Computed values

With DFT (r2SCAN), we obtain for AgCuGa2O4 (space group P-6m2, no. 187) a computed smallest direct gap of 1.473 eV. With HSE06+D3(BJ), we obtain for α-Bi2SeO5 (+0.8% biaxial strain parallel to (100)) a computed smallest direct gap of 4.137 eV. Calculations on In2AlGaS4 (space group Cm, no. 8) (+1% biaxial strain parallel to (010)) with DFT (r2SCAN) yield a computed smallest direct gap of 1.881 eV. Calculations on In3Ga2P2Sb3 (space group R3m, no. 160) with HSE03+SOC yield a computed smallest direct gap of 0.201 eV.